- rhodium metal (space group Fm-3m), argon interstitial defect, at 1 bar Ar, assuming no compound formation: PBEsol on rescaled r²SCAN geometries (remark: not checked against measurements; the small cell strains the interstitial, raising its energy) log10 of the argon solubility (atoms per host atom) at 100 °C -176.1, log10 of the argon solubility (atoms per host atom) at 400 °C -100.8, log10 of the argon solubility (atoms per host atom) at 800 °C -65.8